DFT results

compound; theory; energy relative to the starting structure [eV]
(001) face of silicon after addition of 2 chlorine and 1 oxygen atoms (arrangement 24084d); PBEsol; -0.68